Computed values

crystal & case & theory & remark & core-level Pt 4f7/2 binding energy (from the Fermi level, calibrated to one measured line) [eV] & core-level Pt 4f7/2 binding-energy shift (relative to the substrate's own line) [eV] \\
\hline
adsorbate-free Pt (111) facet & surface Pt atom (bonded to H and 9 Pt, and to As of the adsorbate; 0.1 Å above the adsorbate-free surface's top heavy atom) beside reacted AsH3 (split into As (on Pt) and 3 × H (on Pt)), adsorbed at a surface density of 0.94 × 10¹⁴ per cm² & PBEsol ΔSCF on r2SCAN+rVV10 geometries & its lab check passed, but had no case like this; other products may be lower & 71.38 & 0.32 \\